DFT results

Within DFT-r2SCAN, CsCl-type PdZn is found to have a calculated band gap of 0.00 eV.
Na2Li4Si2O7 (C2) was studied in DFT-r2SCAN, where its calculated band gap equals 5.10 eV.
AgRhP$_2$Se$_6$ (No. 163) was studied in DFT-HSE06, where its calculated band gap equals 1.49 eV.
Within DFT-r2SCAN, Ta$_2$Os$_3$Be (No. 194) is found to have a calculated band gap of 0.00 eV.